DFT results

r²SCAN+rVV10 gives the band of the bend of OH bonded to Si (mixed with the motion of the slab's own bonds; Si-O stretch of OH bonded to Si; 2 modes per cell) at the reacting site before the step O-H* + GaMe3 → O-GaMe2* + CH4 on α-cristobalite SiO2(101) surface with 4.9 single silanol groups per nm² (slab model with a cell area of 1.6 nm²) (remark: such values missed their lab check in r2SCAN+rVV10) an intensity-weighted ⟨ν̃_harm⟩ of 982 1/cm and a harmonic wavenumber ν̃ of the deuterated analogue (D instead of H) of 770 1/cm. RPBE on r²SCAN geometries gives solute Mn atoms in titanium mononitride in Fm-3m (chemical potentials bounded by the elemental phases or spontaneous vacancy formation, competing compounds not considered) (remark: the same calculation in r2SCAN missed its lab check) an equilibrium activation energy for diffusion by the N vacancy mechanism, relative to its most stable site (Ti-rich limit) of 4.66 eV and a Q (V_N mechanism, equilibrium, N-rich, from the most stable site) of 9.95 eV. DD-PBE0 on r²SCAN+rVV10 geometries gives the perovskite compound SrTiO3 ((001) film at +1% biaxial strain, space group Ima2) (remark: not checked against measurements) a calculated energy gap of 3.59 eV. PBEsol gives Ga/Ta co-substituted rutile TiO2 (3 Ga and 3 Ta per 8 f.u., each replacing one Ti) (one SQS supercell, lattice relaxed at 0 GPa, space group Imm2, axes as in ideal rutile with a ≤ b) (remark: the same calculation in PBEsol on the r2SCAN+rVV10 structure missed its lab check; its symmetry isn't settled) an a-axis high-frequency permittivity ε_∞ of 5.47, an ε^∞_bb of 5.47 and an ε^∞_cc of 5.93. r²SCAN+rVV10 gives the reaction PH3(g) → PH2* + H* (dissociative adsorption; PH2 goes to the Si atom and H to the P atom) at the two atoms of one dimer (bare Si and bare P) on clean Si(001)-(2×1) (2.36 nm² simulation cell) (remark: not checked against measurements) an energy of the product relative to the separated reactants of -1.49 eV. HSE06-D3(BJ)//r²SCAN+rVV10 predicts that the reaction H* + H* → H2(g) (recombinative desorption) at two bonded surface atoms (Ga-H and N-H) on otherwise clean GaN(10-10), with one Al atom in the nearest like top site that isn't bonded to the site (1.32 nm² cell) (remark: r2SCAN+rVV10 missed its lab check on barriers) has an E_a of 2.53 eV and a reverse activation barrier measured from the adsorbed final state of 0.69 eV. r2SCAN predicts that Hf on Al's site paired with one Al vacancy in Al3Hf in I4/mmm (D022 structure) (remark: not checked against measurements; its lowest form is Hf vacancy plus 2 × Hf on Al's site) has a pairing energy for Hf vacancy and 2 × Hf on Al's site (> 0 is attractive) of 1.66 eV. LAK + a wind-force scattering model predicts that the vacancy-mediated Al self-diffusion jump in NiAl3 in Pnma (atom leaves the 8d Al site for a symmetry-related one 2.72 Å away, moving by (-0.34, 0.11, 0.27) in direct coordinates) (remark: the same calculation in r2SCAN missed its lab check; its sign is often wrong in transition metals) has an electron-wind parameter K = ρZ_wind for I ∥ jump vector, counted negative when the wind drives the atom along the electron flow of -122 uOhm cm. PBEsol ΔSCF on r²SCAN+rVV10 geometries predicts that Co(0001), with a full layer of H in fcc hollows (remark: its calibration, in a metal, may not carry over) has a Co 2p3/2 XPS peak position in the bulk (interior line, binding energy from the Fermi level, calibrated to one measured peak) of 778.35 eV. r²SCAN + T-matrix and Boltzmann transport predicts that a selenium dopant on an arsenic site (Se_{As}) in cubic boron arsenide in F-43m (BTE-RTA, T = 300 K, q = +1, n_def = 1e20 cm⁻³, carrier-phonon scattering not included) (remark: this method missed its lab check on dopants that give free carriers) has a phonon frequency at 50% cumulative lattice thermal conductivity of 5.1 THz and a phonon mean free path at 50% cumulative thermal conductivity of 540 nm. PBE0-D3(BJ)/SMD//B3LYP-D4 with no outer waters gives [Al(H2O)6]3+ + C3H5O3- = [Al(C3H5O3)(H2O)4]2+ + 2 H2O (aqueous) (ligand, in any protonation state: L-lactate) (remark: the same calculation in ωB97M-V/SMD missed its lab check; the method's mean absolute error on like measurements is 8.8 log units) a log10 of the stability constant at 25 °C of 12.4. PBE0-D3(BJ)//ωB97X-D3(BJ) predicts that gaseous SiF2(OH)2 (name: difluorodihydroxysilane) (remark: not checked against measurements) has an IP_vert of 12.69 eV and an adiabatic ionisation energy of 11.74 eV. ωB97M-V//ωB97X-D3(BJ) gives the process SnHF(g) + e⁻ → SnH(g) + F⁺(g) + 2e⁻ (remark: not checked against measurements) a minimum energy thermochemically required for the reaction at 0 K of 22.35 eV. transition-state theory on PBE0-D3(BJ) gives the gas-phase reaction ZnH(NEtMe) → ZnH2 + MeN=CHMe (remark: not checked against measurements) a lg(k∞/s⁻¹) at T = 200 °C of -4.7, a lg(k∞/s⁻¹) at T = 300 °C of -1.5 and a lg(k∞/s⁻¹) at T = 400 °C of 0.8. ωB97X-D3(BJ) gives the gas-phase addition MoO2(acac)2 + H2O → MoO(acac)2(OH)2 (acac: acetylacetonate) an entropy of activation at 298 K and 1 bar (singlet pathway, from separated reactants) of -163.9 J/(mol K) and a ZPE contribution to ΔH‡ relative to the separated reactants on the singlet surface of 0.7 kJ/mol. ωB97X-D3(BJ) predicts that gaseous Pt(CO)3(PH3) (name: tricarbonyl(phosphine)platinum) has a vibrational zero-point energy of 1.399 eV. HSE06 predicts that missing O atom near the interface of amorphous Al2O3 with amorphous In3GaZn2O8 (6.8 Å from interface 1 in a-In3GaZn2O8, coordinated by 1 Ga, 1 In and 2 Zn) (remark: one site in one model; one charge is only metastable; the glass itself may hold the carrier; includes a wider rearrangement of the stack; not converged with the cell's size; an unsure charge correction; a lower structure may be missing; this method missed its lab check) has a defect level (+2/+1) above E_V of a-In3GaZn2O8 of 2.52 eV, an E_C − E_t (+2/+1, a-In3GaZn2O8) of -0.26 eV, a defect level (+2/+1) above E_V of a-Al2O3 of 2.39 eV, an E_C − E_t (+2/+1, a-Al2O3) of 3.04 eV, a defect level (+2/0) above E_V of a-In3GaZn2O8 of 2.30 eV and an E_C − E_t (+2/0, a-In3GaZn2O8) of -0.04 eV. ωB97M-V//r²SCAN+rVV10 gives AlBr3 adsorbate on a hydroxylated α-Al2O3(0001) surface with a bridging OH coverage of 15.3 per nm² (molecularly adsorbed at 0.73 per nm²) (remark: not checked against measurements; counts from the monomer, though the vapour can be largely dimers) an adsorption energy, negative when adsorption is favourable of -3.01 eV. HSE06 on r²SCAN geometries gives an O atom (bonded to 2 In and 2 Zn; 3.20 Å from the defect) at an O vacancy (charge +2; the missing O was bonded to 1 In and 3 Zn; nearest metals Zn at 2.0 Å, In at 2.3 Å, Zn at 2.4 Å, Zn at 2.5 Å and In at 3.6 Å) in amorphous oxide with a metal composition of In:Ga:Zn = 5:1:6 (remark: such values missed their lab check; a learned potential made the glass) a ¹⁷O quadrupole coupling constant (C_Q) of -1.27 MHz. harmonic transition-state theory on optB88-vdW//rev-vdW-DF2 predicts that Br atom transfer from adsorbed SiHBr to the Si-terminated C54-TiSi2(111) surface, leaving SiH* (remark: the same calculation in rev-vdW-DF2 missed its lab check on barriers) has a log₁₀ of the forward rate constant k_f (s⁻¹) at 200 °C of 7.7, a log₁₀ of the forward rate constant k_f (s⁻¹) at 300 °C of 8.6, a log₁₀ of the forward rate constant k_f (s⁻¹) at 400 °C of 9.3 and a lg(k_rev/s⁻¹) at 300 °C, site-normalised, unit coverages of 9.7. ωB97M-V//ωB97X-D3(BJ) gives gaseous Sn(O)Me (name: methyloxotin) (remark: not checked against measurements) an IP_ad (cation rearranges during geometry optimization) of 5.26 eV, a vertical electron affinity of 2.12 eV, an EA_ad of 2.23 eV and a negative-ion vertical detachment energy of 2.26 eV. ωB97M-V//ωB97X-D3(BJ) gives the gas-phase dissociation CuCp(C2H4) → CuCp + C2H4 (remark: not checked against measurements) a BDE at 0 K of 1.62 eV. r2SCAN predicts that a single H2O inserted into amorphous In-Ga-Zn oxide (1:2:1 cation ratio) as an intact molecule or an OH pair (charge 0, as two hydroxyls, with O bonded to Ga at 1.88 Å, In at 2.18 Å, and O bonded to Ga at 1.90 Å, In at 2.33 Å) (remark: a learned potential made the glass) has a highest harmonic LVM wavenumber of the defect in a rigid host of 3554 1/cm and an average net Bader charge on that O of -1.29 e. B2GP-PLYP-D3(BJ)//ωB97X-D3(BJ) predicts that the gas-phase ion-pair formation e⁻ + SiH2(OSiMe3) → SiH2⁻ + OSiMe3⁺ (rearranged) + e⁻ (remark: not checked against measurements) has a minimum energy thermochemically required for the reaction at 0 K of 9.52 eV.